DFT results

DD-PBE0 on HSE06 geometries run on InGaZnO4 [P2/m], Sb on Ga's site, Ga and Zn ordered in rows, charge +1, spin 1/2, about Cs symmetry, nucleus: Ga with 5 O at 1.85 to 2.24 Å, 3.43 Å from the atom with the most spin, mean of 2 alike (remark: this charge is never the stable one; the isotropic part lacks core polarization) finished: gallium-69 contact hyperfine constant = 137 MHz, Ga-69 dipolar hyperfine constant A_dip (A∥ = A_iso + 2A_dip) = 5.75 MHz
r²SCAN run on body-centred cubic Mo(001) / O / body-centred cubic Mo(001) stack with O at 3.4 × 10¹⁴ cm⁻², listed from the bottom up, close-packed rows parallel (remark: this method missed its lab check; an idealized interface; it has moments that may be an artifact) finished: W_sep,min = 5.22 J/m^2
scalar-relativistic PBE0 run on an isolated pair of neutral B and Cd atoms, lowest electronic state found, head-on collision, by centre-of-mass energy (remark: not checked against measurements) finished: minimum internuclear distance at a collision energy of 1 eV = 1.805 Å, minimum internuclear distance at a collision energy of 3 eV = 1.621 Å, minimum internuclear distance at a collision energy of 10 eV = 1.344 Å, minimum internuclear distance at a collision energy of 30 eV = 1.077 Å, minimum internuclear distance at a collision energy of 100 eV = 0.812 Å, minimum internuclear distance at a collision energy of 300 eV = 0.605 Å
TASK run on substitutional Ti on an Ga site near the amorphous Al2O3/amorphous InGaZnO4 interface, 2.2 Å into the amorphous InGaZnO4 from interface 1 (remark: one site in one model; shallow levels aren't counted) finished: thermodynamically stable charge state for all Fermi levels in the gap of amorphous InGaZnO4 = 1 e
B3LYP-D4/C-PCM run on second transition state in the aqueous oxidation of the Ge-Si bond of GeF3-SiH3 (a cluster model of SiGe) by peracetic acid, 3 further explicit waters, etchant at 1 mol/L, multistep oxidation; at this point: 2 Ge-O bonds form, O-O breaks and 2 H transfers finished: Ge–Si distance to the leaving group = 4.389 Å, magnitude of the imaginary frequency ν‡ = 424 cm^-1, length of the forming Ge–O bond = 2.480 Å, angle between the incoming and leaving groups at the reaction center = 77 deg
r2SCAN on r2SCAN+rVV10 geometries run on hydroxylated m-HfO2(-111) with terminal and bridging OH coverages of 2.3 and 2.3 nm⁻², surface Hf atom (bonded to 6 O, and to O of the adsorbate; 1.8 Å below the adsorbate-free surface's top heavy atom) beside the adsorbed product of the step O-H* + O-Hf(OMe)3* → (O)2Hf(OMe)2* + MeOH (earlier: Hf(OMe)4 monomer binds at O-H and loses OMe as MeOH), coverage 0.76 per nm² (remark: the product may have lower forms) finished: Bader effective charge of hafnium in the ground state = 2.66 e, QTAIM charge of Hf in the presence of the core hole, including the hole's charge = 2.79 e
GGA-PBEsol run on Y-doped polar orthorhombic Hf0.5Zr0.5O2 (Pca2₁) with Y on 6.25% of cation sites and charge-compensating vacancies on 1.56% of O sites, (001) film at -1% biaxial strain, one quasi-random Hf15Zr15Y2O63 cell, single domain, axis 1 the long one and 3 along the polarization as counted from fluorite (remark: not checked against measurements) finished: second-order elastic constant C11 = 393 GPa, second-order elastic constant C22 = 378 GPa, second-order elastic constant C33 = 384 GPa, second-order elastic constant C23 = 135 GPa, second-order elastic constant C13 = 129 GPa, second-order elastic constant C12 = 171 GPa
rev-vdW-DF2 run on the reaction CH2CH* → C2H2* + H* on Al/Rh-terminated RhAl(110) (remark: not checked against measurements) finished: ΔE_rxn (species adsorbed separately) = -0.38 eV
scalar-relativistic MP2 run on single gas-phase pair of neutral Pd and W atoms, lowest electronic state found, classical scattering by the repulsive part of the potential, by centre-of-mass energy (remark: not checked against measurements) finished: MTCS at 100 eV = 4.86 Å², MTCS at 300 eV = 3.29 Å², MTCS at 1000 eV = 1.97 Å², MTCS at 3000 eV = 1.12 Å²
harmonic transition-state theory on RPBE//rev-vdW-DF2 run on ALD surface step Ni(CH2CHCH2)* + H* → Ni* + CH3CHCH2* on the Al/Ni-terminated NiAl(110) slab (remark: the saddle is only one stage's, and another may be higher; DFT didn't follow the whole path) finished: lg(k_f/s⁻¹) at 200 °C, site-normalised, unit coverages = -2.5, lg(k_f/s⁻¹) at 300 °C, site-normalised, unit coverages = 0.0, lg(k_f/s⁻¹) at 400 °C, site-normalised, unit coverages = 1.8, log₁₀(k_−1/s⁻¹), reverse step, per site with θ = 1 for each reacting adsorbate, T = 300 °C = 7.5
harmonic transition-state theory on optB88-vdW//rev-vdW-DF2 run on the reaction BCl* + H* → HCl* + B* on Ru(0001) (remark: the same calculation in rev-vdW-DF2 missed its lab check on barriers; only an estimate, as no saddle converged) finished: lg(k_f/s⁻¹) at 200 °C, site-normalised, unit coverages = -7.5, lg(k_f/s⁻¹) at 300 °C, site-normalised, unit coverages = -3.8, lg(k_f/s⁻¹) at 400 °C, site-normalised, unit coverages = -1.1, log₁₀(k_−1/s⁻¹), reverse step, per site with θ = 1 for each reacting adsorbate, T = 300 °C = 9.8
ωB97X-D3(BJ) run on transition state of the gas-phase reaction Hf(CH3O)3Cp + cyclo[OSiH2OSiH2OSiH2] → Hf(OSiH2OSiH2OSiH2OCH3)(CH3O)2Cp, singlet path; second reactant: a molecular model of a siloxane ring of three Si; surface modeled: silica finished: magnitude of ν_imag = 117 cm^-1, net Hirshfeld charge on the first reactant moiety = 0.20 e